DFT results

r2SCAN gives NiAuZn3 (P21/m) a spectral width of the indefinite-permittivity range of 0.00 eV and an average interband ε₂ between 800 and 2500 nm of 36.
r2SCAN predicts that orthorhombic Y2Cd3Pb3 (No. 47) has a spectral width of the indefinite-permittivity range of 0.00 eV and an average interband ε₂ between 800 and 2500 nm of 48.
r2SCAN predicts that orthorhombic Pd6BiSb (No. 51) has a spectral width of the indefinite-permittivity range of 0.00 eV and an average interband ε₂ between 800 and 2500 nm of 48.
r2SCAN gives orthorhombic ordered In1.5Ga4.5Sn (No. 71) a spectral width of the indefinite-permittivity range of 0.00 eV and an average interband ε₂ between 800 and 2500 nm of 118.
r2SCAN gives tetragonal Y2Cu7Al (No. 115) a spectral width of the indefinite-permittivity range of 0.00 eV and an average interband ε₂ between 800 and 2500 nm of 44.
r2SCAN predicts that tetragonal Y2CrZnAs2O2 (No. 115) has a spectral width of the indefinite-permittivity range of 0.00 eV and an average interband ε₂ between 800 and 2500 nm of 6.4.
r²SCAN+rVV10 predicts that orthorhombic BaTeSe2 (No. 21) has a spectral width of the indefinite-permittivity range of 0.77 eV and an average interband ε₂ between 800 and 2500 nm of 7.0.
r2SCAN gives Cu6Zn2Ga (C2/m) a spectral width of the indefinite-permittivity range of 0.00 eV and an average interband ε₂ between 800 and 2500 nm of 17.